Calculated properties

[DFT-r2SCAN] Cu1 La3 Ni3 (Cmcm): electrons per atom (filled shells, Cu 3d) = 9.7, band centre from the Fermi level (filled shells, Cu 3d) = -3.17 eV
[DFT-r2SCAN] LaYZn2Ga2 (P3m1): electrons per atom (filled shells, Zn 3d) = 9.9, band centre from the Fermi level (filled shells, Zn 3d) = -7.46 eV, electrons per atom (filled shells, Ga 4s) = 1.3, band centre from the Fermi level (filled shells, Ga 4s) = -6.45 eV, electrons per atom (filled shells, Ga 4p) = 2.8, band centre from the Fermi level (filled shells, Ga 4p) = -1.99 eV
[DFT-r2SCAN] Al4 Hf1 V2 (I4/mmm): electrons per atom (filled shells, Hf 5d) = 3.2, band centre from the Fermi level (filled shells, Hf 5d) = -2.09 eV, electrons per atom (filled shells, V 3d) = 4.0, band centre from the Fermi level (filled shells, V 3d) = -1.69 eV, electrons per atom (filled shells, Al 3p) = 2.4, band centre from the Fermi level (filled shells, Al 3p) = -3.36 eV
[DFT-r2SCAN] Ba1 In1 Rh1 Sn1 (R3m): electrons per atom (filled shells, In 5p) = 2.2, band centre from the Fermi level (filled shells, In 5p) = -2.52 eV, electrons per atom (filled shells, Sn 5s) = 1.4, band centre from the Fermi level (filled shells, Sn 5s) = -7.44 eV, electrons per atom (filled shells, Sn 5p) = 2.9, band centre from the Fermi level (filled shells, Sn 5p) = -2.66 eV
[DFT-r2SCAN] Al1 Nb3 O24 P6 (R3): electrons per atom (filled shells, O 2p) = 5.0, band centre from the valence band top (filled shells, O 2p) = -3.02 eV
[DFT-r2SCAN] Cu1 Ni3 Sc2 Si4 (P4̄m2): electrons per atom (filled shells, Sc 3d) = 1.9, band centre from the Fermi level (filled shells, Sc 3d) = -2.26 eV, electrons per atom (filled shells, Ni 3d) = 8.9, band centre from the Fermi level (filled shells, Ni 3d) = -2.63 eV, electrons per atom (filled shells, Cu 3d) = 9.7, band centre from the Fermi level (filled shells, Cu 3d) = -3.96 eV
[DFT-r2SCAN] ScCu2P2 (P-3m1): electrons per atom (filled shells, Sc 3d) = 1.9, band centre from the Fermi level (filled shells, Sc 3d) = -2.48 eV, electrons per atom (filled shells, Cu 3d) = 9.7, band centre from the Fermi level (filled shells, Cu 3d) = -3.23 eV, electrons per atom (filled shells, P 3p) = 4.2, band centre from the Fermi level (filled shells, P 3p) = -3.46 eV
[DFT-r2SCAN] La2VIr4Si3 (P-4m2): electrons per atom (filled shells, Ir 5d) = 8.0, band centre from the Fermi level (filled shells, Ir 5d) = -3.37 eV, electrons per atom (filled shells, Si 3p) = 2.8, band centre from the Fermi level (filled shells, Si 3p) = -4.06 eV
[r2SCAN+rVV10] Y6RhSb2 (P-62m): electrons per atom (filled shells, Sb 5p) = 3.8, band centre from the Fermi level (filled shells, Sb 5p) = -3.19 eV
[DFT-r2SCAN] Ta5Nb6Mo (Cmmm): electrons per atom (filled shells, Ta 5d) = 3.9, band centre from the Fermi level (filled shells, Ta 5d) = -1.68 eV, electrons per atom (filled shells, Nb 4d) = 4.3, band centre from the Fermi level (filled shells, Nb 4d) = -1.77 eV, electrons per atom (filled shells, Mo 4d) = 5.3, band centre from the Fermi level (filled shells, Mo 4d) = -1.87 eV
[DFT-r2SCAN] O4 Pb1 Rb2 Zn1 (I4̄): electrons per atom (filled shells, Rb 4p) = 6.0, band centre from the valence band top (filled shells, Rb 4p) = -9.73 eV, electrons per atom (filled shells, Pb 6s) = 1.0, band centre from the valence band top (filled shells, Pb 6s) = -6.91 eV, electrons per atom (filled shells, Pb 6p) = 1.0, band centre from the valence band top (filled shells, Pb 6p) = -2.86 eV
[r2SCAN+U] Ba2La3Cu2CmO10 (Amm2): electrons per atom (filled shells, Cu 3d) = 9.2, band centre from the valence band top (filled shells, Cu 3d) = -4.07 eV, electrons per atom (filled shells, Cm 6d) = 1.2, band centre from the valence band top (filled shells, Cm 6d) = -2.80 eV, electrons per atom (filled shells, Cm 5f) = 7.1, band centre from the valence band top (filled shells, Cm 5f) = -1.15 eV
[DFT-r2SCAN] N3 Sr1 Tc1 (C2/c): electrons per atom (filled shells, Tc 4d) = 4.6, band centre from the valence band top (filled shells, Tc 4d) = -4.07 eV, electrons per atom (filled shells, N 2p) = 4.1, band centre from the valence band top (filled shells, N 2p) = -2.14 eV
[DFT-r2SCAN] Ba2AlGe2 (Ibam): electrons per atom (filled shells, Ge 4p) = 3.7, band centre from the Fermi level (filled shells, Ge 4p) = -1.52 eV
[r2SCAN+rVV10] Cl5 O1 Re1 Tl2 (I4mm): electrons per atom (filled shells, O 2p) = 4.4, band centre from the valence band top (filled shells, O 2p) = -5.63 eV, electrons per atom (filled shells, Cl 3p) = 5.3, band centre from the valence band top (filled shells, Cl 3p) = -3.48 eV
[DFT-r2SCAN] Co2 Sb1 Sc6 (Immm): electrons per atom (filled shells, Sc 3d) = 1.9, band centre from the Fermi level (filled shells, Sc 3d) = -1.62 eV, electrons per atom (filled shells, Co 3d) = 8.0, band centre from the Fermi level (filled shells, Co 3d) = -1.91 eV, electrons per atom (filled shells, Sb 5s) = 1.6, band centre from the Fermi level (filled shells, Sb 5s) = -10.45 eV
[DFT-r2SCAN] Ca4Ga2Sn5 (P2/m): electrons per atom (filled shells, Ga 4s) = 1.3, band centre from the Fermi level (filled shells, Ga 4s) = -6.20 eV, electrons per atom (filled shells, Ga 4p) = 2.5, band centre from the Fermi level (filled shells, Ga 4p) = -2.69 eV, electrons per atom (filled shells, Sn 5s) = 1.6, band centre from the Fermi level (filled shells, Sn 5s) = -7.13 eV
[DFT-r2SCAN] Ca3 Ni7 Zn2 (R3̄m): electrons per atom (filled shells, Ni 3d) = 9.0, band centre from the Fermi level (filled shells, Ni 3d) = -1.61 eV, electrons per atom (filled shells, Zn 3d) = 10, band centre from the Fermi level (filled shells, Zn 3d) = -7.45 eV
[DFT-r2SCAN] Gd1 In1 Pd1 Pt1 (P6₃mc): electrons per atom (filled shells, Gd 5d) = 2.0, band centre from the Fermi level (filled shells, Gd 5d) = -2.75 eV, electrons per atom (filled shells, Gd 4f) = 7.1, band centre from the Fermi level (filled shells, Gd 4f) = -5.30 eV, electrons per atom (filled shells, Pd 4d) = 9.3, band centre from the Fermi level (filled shells, Pd 4d) = -3.12 eV
[r2SCAN+rVV10] Y8InSb3Te4 (R-3m): electrons per atom (filled shells, Te 5p) = 4.6, band centre from the Fermi level (filled shells, Te 5p) = -4.22 eV
[r2SCAN+rVV10] C22H12F8N6NiO2 (P-1): electrons per atom (filled shells, Ni 3d) = 8.5, band centre from the valence band top (filled shells, Ni 3d) = -1.15 eV, electrons per atom (filled shells, C 2p) = 2.3, band centre from the valence band top (filled shells, C 2p) = -5.97 eV, electrons per atom (filled shells, O 2p) = 4.6, band centre from the valence band top (filled shells, O 2p) = -4.30 eV
[DFT-r2SCAN] Lu2 O7 Sn2 (Fd3̄m): electrons per atom (filled shells, Lu 5d) = 1.1, band centre from the valence band top (filled shells, Lu 5d) = -2.64 eV, electrons per atom (filled shells, Lu 4f) = 14, band centre from the valence band top (filled shells, Lu 4f) = -2.20 eV, electrons per atom (filled shells, Sn 5s) = 0.6, band centre from the valence band top (filled shells, Sn 5s) = -6.26 eV
[r2SCAN+rVV10] TaSe3 (P21/m): electrons per atom (filled shells, Ta 5d) = 3.8, electrons per atom (filled shells, Se 4p) = 4.3, band centre from the Fermi level (filled shells, Se 4p) = -3.41 eV
[DFT-r2SCAN] Bi2 Cl1 O4 Sm1 (P4/mmm): electrons per atom (filled shells, Sm 5d) = 1.1, band centre from the valence band top (filled shells, Sm 5d) = -2.73 eV, electrons per atom (filled shells, Bi 6s) = 1.7, band centre from the valence band top (filled shells, Bi 6s) = -8.18 eV, electrons per atom (filled shells, Bi 6p) = 1.4, band centre from the valence band top (filled shells, Bi 6p) = -3.26 eV
[DFT-r2SCAN] Ag1 O5 Pa1 Si1 (C2/c): electrons per atom (filled shells, Ag 4d) = 9.9, band centre from the valence band top (filled shells, Ag 4d) = -1.32 eV, electrons per atom (filled shells, Pa 6d) = 1.6, band centre from the valence band top (filled shells, Pa 6d) = -3.90 eV, electrons per atom (filled shells, Pa 5f) = 1.5, band centre from the valence band top (filled shells, Pa 5f) = -2.56 eV
[DFT-r2SCAN] As1 La2 Pd6 (C2/m): electrons per atom (filled shells, As 4s) = 1.5, band centre from the Fermi level (filled shells, As 4s) = -11.88 eV, electrons per atom (filled shells, As 4p) = 3.5, band centre from the Fermi level (filled shells, As 4p) = -4.11 eV
[r2SCAN+rVV10] RbCu₂(CN)₃·H₂O (P2₁/c): electrons per atom (filled shells, O 2p) = 5.0, band centre from the valence band top (filled shells, O 2p) = -5.13 eV, electrons per atom (filled shells, N 2p) = 3.8, band centre from the valence band top (filled shells, N 2p) = -4.72 eV, electrons per atom (filled shells, H 1s) = 0.4, band centre from the valence band top (filled shells, H 1s) = -8.21 eV
[DFT-r2SCAN] SrSn4 (Cmcm): electrons per atom (filled shells, Sn 5s) = 1.6, band centre from the Fermi level (filled shells, Sn 5s) = -6.90 eV, electrons per atom (filled shells, Sn 5p) = 2.7, band centre from the Fermi level (filled shells, Sn 5p) = -2.75 eV
[DFT-r2SCAN] Ni1 S2 Sc1 (P3m1): electrons per atom (filled shells, Ni 3d) = 8.8, band centre from the Fermi level (filled shells, Ni 3d) = -1.84 eV, electrons per atom (filled shells, Sc 3d) = 1.8, electrons per atom (filled shells, S 3p) = 4.8, band centre from the Fermi level (filled shells, S 3p) = -4.08 eV
[DFT-r2SCAN] Ce2 Ni2 Zn1 (Immm): electrons per atom (filled shells, Ce 5d) = 2.8, band centre from the Fermi level (filled shells, Ce 5d) = -2.16 eV, electrons per atom (filled shells, Ce 4f) = 1.1, band centre from the Fermi level (filled shells, Ce 4f) = -0.61 eV, electrons per atom (filled shells, Ni 3d) = 8.8, band centre from the Fermi level (filled shells, Ni 3d) = -2.13 eV
[DFT-r2SCAN] Bi1 Sc5 Sn2 (I4/mcm): electrons per atom (filled shells, Sc 3d) = 1.9, band centre from the Fermi level (filled shells, Sc 3d) = -1.46 eV, electrons per atom (filled shells, Sn 5s) = 1.4, band centre from the Fermi level (filled shells, Sn 5s) = -7.80 eV, electrons per atom (filled shells, Sn 5p) = 3.3, band centre from the Fermi level (filled shells, Sn 5p) = -2.50 eV
[DFT-r2SCAN] Fe10 Hf1 Y1 (Pmmm): electrons per atom (filled shells, Y 4d) = 2.3, band centre from the Fermi level (filled shells, Y 4d) = -2.19 eV, electrons per atom (filled shells, Hf 5d) = 3.0, band centre from the Fermi level (filled shells, Hf 5d) = -2.43 eV, electrons per atom (filled shells, Fe 3d) = 6.8, band centre from the Fermi level (filled shells, Fe 3d) = -2.40 eV